Computed values

Compound, Symmetry, Functional, Remark, Energy of mixing from Sc2Si2O7 and Sc2Ge2O7 in the Fd-3m structure [meV/atom]
Sc₄SiGe₃O₁₄, #166, HSE06, doubtful: it includes the strain energy of another functional's geometry, 1.456
Sc2SiGeO7, Imma, r²SCAN, doubtful: the cell and its end members may not have kept one structure, 2.129